Calculated properties

| Formula | Space group | System | Functional | Remark | Result | observed |
|---|---|---|---|---|---|---|
| RuIrCo | P3m1 | +1% uniaxial strain along [11-20] | DFT (PBEsol) | - | average volume per atom 13 A^3/atom | - |
| Sn2S2SeTe | P3m1 | - | PBE+D3(BJ) | - | heat of formation -0.2 eV per atom | - |
| MoS2 | - | sheet, +3% uniaxial strain along a shortest lattice vector | PET-OMAD-S (machine-learned potential) | - | lowest optical-branch frequency at the BZ center (negative for an imaginary mode) 263.7 1/cm | - |
| trigonal Se | P3_121 | +3% biaxial strain in the (0001) plane, other dimensions held | r2SCAN+rVV10 | - | computed band gap 1.2 eV | unstrained Se (P3121): band gap = 1.79 eV |
| AgAuPd2In8 | P422 | - | DFT-LDA | doubtful: it includes the strain energy of another functional's geometry | heat of formation -0.3 eV per atom | - |
| PtCo2Ni | P3m1 | -2.4% uniaxial strain along [1-100] | EAM (force field) | - | average volume per atom 12 A^3/atom | - |
| Sn2SSe | - | two-dimensional crystal | DFT (PBEsol) | doubtful | electron affinity 3.4 eV | - |
| tetragonal Ba2SnPbO6 (barium tin lead oxide) | P4/mmm | at 2.5 GPa | HSEsol | doubtful: the step to a band edge, which was taken from another method's bands, may not hold here | computed band gap 0.8 eV | - |